DFT results

DFT (PBEsol) gives RbK4AgSb2 (R-3m) a calculated minimum direct band gap of 1.074 eV. vdW-DF-cx predicts that CaMg3H4As4 (P2, no. 3) has an electron effective mass m* of 0.17 mₑ.